{"formula": "Re2Se3Te", "sg": "P3m1", "case": "on the lattice of W2Se3Te", "xc": "PBE", "magnetic moment per atom [μ_B/atom]": 0.07}
{"formula": "monoclinic Rb4V2O7", "sg": "C2/m", "xc": "PBE+U", "magnetic moment per atom [μ_B/atom]": 0.00}
{"formula": "hexagonal CeZn5", "sg": "P6/mmm", "case": "(11-20)-plane biaxial strain: +1.2%", "xc": "PBEsol", "magnetic moment per atom [μ_B/atom]": 0.10}
{"formula": "dhcp cobalt", "xc": "PBEsol", "magnetic moment per atom [μ_B/atom]": 1.62, "measured": "Co (α): saturation moment per atom 1.71 μB"}
{"formula": "monoclinic VSn3S8", "sg": "P2/m", "case": "-2.4% strain applied along the [010] axis", "xc": "PBE+D3(BJ)", "magnetic moment per atom [μ_B/atom]": 0.06}
{"formula": "trigonal Fe3Co4Ni2Si3", "sg": "P-3m1", "case": "+2% equibiaxial strain in (0001), other strain components zero", "xc": "PBE", "magnetic moment per atom [μ_B/atom]": 1.18}
{"formula": "cubic LaFeAl2O6", "sg": "Fm-3m", "xc": "PBE", "remark": "not the ground state", "magnetic moment per atom [μ_B/atom]": 0.50}
{"formula": "orthorhombic CsRbFeO2", "sg": "P212121", "xc": "r²SCAN", "magnetic moment per atom [μ_B/atom]": 0.00}
{"formula": "hexagonal Ti3CrMo2N6", "sg": "P-6", "case": "(0001)-plane biaxial strain: +1.5%", "xc": "RPBE", "magnetic moment per atom [μ_B/atom]": 0.05}
{"formula": "trigonal VSTe", "sg": "P3m1", "xc": "HSE06", "magnetic moment per atom [μ_B/atom]": 0.47}
{"formula": "monoclinic MoSn2S6", "sg": "C2/m", "xc": "HSE06", "magnetic moment per atom [μ_B/atom]": 0.22}
{"formula": "tetragonal Fe2Co2PdNi", "sg": "P4/mmm", "xc": "TPSS", "magnetic moment per atom [μ_B/atom]": 1.70}